DFT results

At the r2SCAN meta-GGA level, B2 nickel monoaluminide ([110]–[001] shear strain: +4.5%) shows an average DOS within approximately ±0.2 eV of the Fermi level of 0.405 states/eV per atom, a mean carrier speed at the Fermi energy of 7.166 10⁵ m/s, an energy relative to the unstrained structure of 10.56 meV per atom and a shear stress of 6.324 GPa. According to PBE0+SOC, CdIn4P4Se (space group R3m) (+3.6% shear strain between [1-100] and [11-20]) has a calculated energy gap of 1.73 eV. According to B1WC, ZnCd2SeSTe (space group #5) has a calculated energy gap of 1.32 eV. At the HSE06 hybrid DFT level, L12 Ni3Ge (space group Pm-3m) (+1.6% uniaxial strain along [111], other dimensions held) shows a calculated energy gap of 0.00 eV. According to HSE06 hybrid DFT, In2TaTi3 (space group #164) has a formation energy per atom of -0.15 eV per atom. At the GGA-PBEsol level, CdMn2SnO6 (space group R3) (on the lattice of ZnMn2SnO6) shows a calculated energy gap of 0.00 eV. According to GGA-PBEsol, InYN2 (space group #156) (remark: without LO-TO splitting) has a highest optical phonon frequency at Γ of 524 cm-1. At the r2SCAN meta-GGA level, CuAuSn (space group I4mm) shows an electron-phonon resistivity at 300 K of 15.5 μΩ-cm. At the HSE06 hybrid DFT level, VCsCl6 (space group #148) shows a calculated Eg^dir of 2.086 eV. According to WC, CsNaHgSe2 (space group I-4m2) has an electron effective mass m* of 0.12 m_0. At the PET-MAD-S 1.6 (machine-learned potential) level, Zr3MoCN3 (space group Amm2) shows a lowest zone-centre optic mode frequency (negative when imaginary) of 72.73 cm-1. According to DFT-LDA, AlPdMg4 (space group #97) (remark: doubtful: it includes the strain energy of another functional's geometry) has a formation energy per atom of -0.31 eV per atom.